DFT results

r2SCAN+rVV10 gives w-Al0.83Sc0.17N with mutually compensating cation and nitrogen vacancies (4.17% and 4.17% of the respective sublattices) (stress-free, Al38Sc8N46 SQS supercell, one configuration, monodomain) a piezoelectric charge constant d33 of 16.1 pm/V, a piezoelectric charge constant d31 of -5.8 pm/V, a piezoelectric charge constant d15 of -2.8 pm/V and a d33,f (clamped film, along c) of 10.13 pm/V.

DFT (PBEsol) gives polar orthorhombic (Pca2_1) HfO2, Ce on 6.25% of cation sites, dopants filling adjacent cation planes in turn, planes normal to the polar phase's c axis (mechanically free, Hf30Ce2O64 cell, monodomain, long axis as 1, polarization as 3, sign of P taken from the fluorite reference) (remark: not checked against measurements) a piezoelectric charge constant d33 of -2.4 pm/V, a piezoelectric charge constant d31 of -2.5 pm/V, a piezoelectric charge constant d32 of -1.9 pm/V, a piezoelectric charge constant d15 of -2.2 pm/V, a piezoelectric charge constant d24 of 7.7 pm/V and a d33,f (clamped film, along c) of -3.84 pm/V.

DFT (r2SCAN) predicts that wurtzite Al0.75Sc0.25N with Zn on 6.25% of the cation sites and compensating vacancies on 2.08% of the N sites (stress-free, one quasi-random Al33Sc12Zn3N47 cell, single domain) (remark: the same calculation in r2SCAN+rVV10 missed its lab check) has a piezoelectric charge constant d33 of 12.8 pm/V, a piezoelectric charge constant d31 of -4.8 pm/V, a piezoelectric charge constant d15 of -3.0 pm/V and a d33,f (clamped film, along c) of 8.12 pm/V.

DFT (LDA) predicts that wurtzite GaN with 6.25% Ca on the cation sublattice compensated by V_N on 2.08% of N sites (stress-free, Ga45Ca3N47 SQS supercell, one configuration, monodomain) (remark: the same calculation in r2SCAN+rVV10 missed its lab check) has a piezoelectric charge constant d33 of 4.5 pm/V, a piezoelectric charge constant d31 of -2.0 pm/V, a piezoelectric charge constant d15 of -4.0 pm/V and a d33,f (clamped film, along c) of 3.31 pm/V.

DFT (PBEsol) gives Ca-Si co-doped wurtzite Al0.67Sc0.33N with 2.08% Ca and 2.08% Si on the cation sites (stress-free, Al30Sc16SiCaN48 SQS supercell, one configuration, monodomain) (remark: the same calculation in r2SCAN+rVV10 missed its lab check) a piezoelectric charge constant d33 of 29.0 pm/V, a piezoelectric charge constant d31 of -10.4 pm/V, a piezoelectric charge constant d15 of -2.9 pm/V and a d33,f (clamped film, along c) of 14.28 pm/V.

hybrid DFT (HSE06) gives polar orthorhombic (Pca21) ZrO2 with Sr on 6.25% of the cation sites and compensating vacancies on 3.12% of the O sites, with the dopants filling adjacent cation planes in turn, normal to the polar phase's b axis (mechanically free, Zr30Sr2O62 cell, monodomain, long axis as 1, polarization as 3, sign of P taken from the fluorite reference) (remark: not checked against measurements) a piezoelectric charge constant d33 of -1.1 pm/V, a piezoelectric charge constant d31 of -5.8 pm/V, a piezoelectric charge constant d32 of -2.8 pm/V, a piezoelectric charge constant d15 of -13.7 pm/V, a piezoelectric charge constant d24 of 4.2 pm/V and a d33,f (clamped film, along c) of -3.38 pm/V.

DFT (r2SCAN) gives polar orthorhombic (Pca21) HfO2 with Be on 6.25% of the cation sites and compensating vacancies on 3.12% of the O sites (fully relaxed (zero stress), one Hf30Be2O62 SQS realization, single ferroelectric domain, Voigt axes 1 ∥ long lattice vector and 3 ∥ P counted from fluorite) (remark: not checked against measurements) a piezoelectric charge constant d33 of -1.2 pm/V, a piezoelectric charge constant d31 of -4.1 pm/V, a piezoelectric charge constant d32 of -1.6 pm/V, a piezoelectric charge constant d15 of -1.1 pm/V, a piezoelectric charge constant d24 of 8.9 pm/V and a d33,f (clamped film, along c) of -2.83 pm/V.

hybrid DFT (HSE06) gives Ge-doped wurtzite GaN with Ge on 6.25% of cation sites and charge-compensating vacancies on 2.08% of cation sites (stress-free, Ga44Ge3N48 SQS supercell, one configuration, monodomain) (remark: the same calculation in r2SCAN+rVV10 missed its lab check) a piezoelectric charge constant d33 of 2.7 pm/V, a piezoelectric charge constant d31 of -1.4 pm/V, a piezoelectric charge constant d15 of -3.1 pm/V and a d33,f (clamped film, along c) of 2.04 pm/V.